With r²SCAN, we obtain for SiC in P-6m2 (remark: doubtful: it includes the strain energy of another functional's geometry) an energy relative to the R3m phase of 1482 meV atom⁻¹.